At the r2SCAN+rVV10 level, a-Si32.9Al8.7O17.5N40.9 (remark: a learned potential made the glass; this method failed its lab check; its conductivities tend to be low) shows a Allen-Feldman thermal conductivity (600 K) of 1.62 W/(m K).
According to r2SCAN+rVV10, a-La-Hf-O (cation ratio La:Hf = 57:43) (remark: a learned potential made the glass; this method failed its lab check; its conductivities tend to be low) has a Allen-Feldman thermal conductivity (100 K) of 0.414 W/(m K), a Allen-Feldman thermal conductivity (150 K) of 0.551 W/(m K), a Allen-Feldman thermal conductivity (200 K) of 0.646 W/(m K), a Allen-Feldman thermal conductivity (250 K) of 0.709 W/(m K), a Allen-Feldman thermal conductivity (400 K) of 0.804 W/(m K) and a Allen-Feldman thermal conductivity (500 K) of 0.831 W/(m K).
At the r2SCAN+rVV10 level, a-Y16.2Al14.5Hf11.9O32.1N25.2 (remark: a learned potential made the glass; this method failed its lab check; its conductivities tend to be low) shows a Allen-Feldman thermal conductivity (100 K) of 0.388 W/(m K), a Allen-Feldman thermal conductivity (150 K) of 0.539 W/(m K), a Allen-Feldman thermal conductivity (200 K) of 0.654 W/(m K), a Allen-Feldman thermal conductivity (250 K) of 0.738 W/(m K), a Allen-Feldman thermal conductivity (400 K) of 0.875 W/(m K) and a Allen-Feldman thermal conductivity (500 K) of 0.918 W/(m K).
According to r2SCAN+rVV10, amorphous Ti64Si36 oxide (remark: a learned potential made the glass; this method failed its lab check; its conductivities tend to be low) has a Allen-Feldman thermal conductivity (600 K) of 1.21 W/(m K).
According to r2SCAN+rVV10, a-Se-As-Ge (36 at.% As and 5 at.% Ge, balance Se) (remark: a learned potential made the glass; this method failed its lab check; its conductivities tend to be low) has a Allen-Feldman thermal conductivity (100 K) of 0.128 W/(m K), a Allen-Feldman thermal conductivity (150 K) of 0.137 W/(m K), a Allen-Feldman thermal conductivity (200 K) of 0.141 W/(m K), a Allen-Feldman thermal conductivity (250 K) of 0.143 W/(m K), a Allen-Feldman thermal conductivity (400 K) of 0.145 W/(m K) and a Allen-Feldman thermal conductivity (500 K) of 0.146 W/(m K).
According to r2SCAN+rVV10, amorphous Si77N23 at 2.402 g/cm³ (remark: a learned potential made the glass; this method failed its lab check; its conductivities tend to be low) has a Allen-Feldman thermal conductivity (600 K) of 0.856 W/(m K).
According to r2SCAN+rVV10, amorphous As37Te40Se23 (remark: a learned potential made the glass; this method failed its lab check; its conductivities tend to be low) has a Allen-Feldman thermal conductivity (100 K) of 0.124 W/(m K), a Allen-Feldman thermal conductivity (150 K) of 0.129 W/(m K), a Allen-Feldman thermal conductivity (200 K) of 0.131 W/(m K), a Allen-Feldman thermal conductivity (250 K) of 0.131 W/(m K), a Allen-Feldman thermal conductivity (400 K) of 0.133 W/(m K) and a Allen-Feldman thermal conductivity (500 K) of 0.133 W/(m K).
According to r2SCAN+rVV10, a-Zn-In-Sn-Ga-O (cation ratio Zn:In:Sn:Ga = 46:26:15:13) (remark: a learned potential made the glass; this method failed its lab check; its conductivities tend to be low) has a Allen-Feldman thermal conductivity (600 K) of 0.927 W/(m K).